cubic Si(111) deposited on tetragonal ScPO₄(100) by r2SCAN+rVV10 → minimum atom–atom distance between film and substrate 1.83 Å
cubic VN(100) deposited on orthorhombic PdSe₂(001) by r2SCAN+rVV10 → minimum atom–atom distance between film and substrate 2.62 Å, interface dipole -0.94 eV
Cmcm CaTi2O4(001) on F-43m CdTe(100) by r2SCAN+rVV10 → minimum atom–atom distance between film and substrate 3.06 Å, interface dipole -1.09 eV
A15 Nb₃Au(111) deposited on hexagonal MoTe₂(0001) by r2SCAN+rVV10 → minimum atom–atom distance between film and substrate 2.76 Å, interface dipole -0.47 eV
tetragonal MnIr(101) deposited on hexagonal BeO(101̄0) by r2SCAN+rVV10 → minimum atom–atom distance between film and substrate 2.00 Å, interface dipole 0.84 eV
P63/mmc Ta3AlC2(0001) on Fddd RuGa2(001) by r2SCAN+rVV10 → minimum atom–atom distance between film and substrate 2.57 Å, interface dipole 0.75 eV
tetragonal Cr₅B₃(001) deposited on cubic ZnS(100) by r2SCAN+rVV10 → minimum atom–atom distance between film and substrate 2.21 Å, interface dipole -1.28 eV
I4/mcm W5Si3(110) on Pm-3m CsBr(110) by r2SCAN+rVV10 → minimum atom–atom distance between film and substrate 2.83 Å, interface dipole 2.39 eV
α-MoB(001) deposited on trirutile MgTa₂O₆(100) by r2SCAN+rVV10 → minimum atom–atom distance between film and substrate 2.08 Å, interface dipole -0.84 eV
rhombohedral Pd₂₀Te₇(011̄2) deposited on perovskite YScO₃(001) by r2SCAN+rVV10 → minimum atom–atom distance between film and substrate 2.03 Å, interface dipole 0.43 eV
tetragonal BaNb₄O₆(001) deposited on cubic ZnSe(110) by r2SCAN+rVV10 → minimum atom–atom distance between film and substrate 2.76 Å, interface dipole -1.63 eV
bcc Cr(100) deposited on monoclinic CaGa₄O₇(100) by r2SCAN+rVV10 → minimum atom–atom distance between film and substrate 1.92 Å, interface dipole -0.51 eV
P4/mbm Mo3B2(201) on P21/m TiS3(001) by r2SCAN+rVV10 → minimum atom–atom distance between film and substrate 1.80 Å, interface dipole -0.09 eV
cubic Cu₃Au(111) deposited on rhombohedral CaCO₃(0001) by r2SCAN+rVV10 → minimum atom–atom distance between film and substrate 2.22 Å, interface dipole 0.62 eV
Pm-3n V3Si(100) on Pa-3 RuTe2(100) by r2SCAN+rVV10 → minimum atom–atom distance between film and substrate 2.59 Å, interface dipole -0.75 eV
orthorhombic Zr₃AlN(001) deposited on rhombohedral RbLuS₂(0001) by r2SCAN+rVV10 → minimum atom–atom distance between film and substrate 3.79 Å, interface dipole 2.35 eV